Calculated properties

| crystal | case | method | remark | log10 of the forward rate constant in s⁻¹ (200 °C) | log10 of the forward rate constant in s⁻¹ (300 °C) | log10 of the forward rate constant in s⁻¹ (400 °C) |
|---|---|---|---|---|---|---|
| reaction Zn(C2H5)2* → Zn(C2H5)* + C2H5* on Ir(111) precovered with 2.5 Me-amd per nm² | 1.61 nm² cell, Me-amd: N,N'-dimethylacetamidinate | harmonic transition-state theory on rev-vdW-DF2 | this method missed its lab check on clean surfaces' barriers; an adsorbed state may be short-lived; the saddle is mainly another motion than the bond's breaking; may be too fast, as any rise to the separated fragments isn't counted | 11.9 | 12.0 | 12.1 |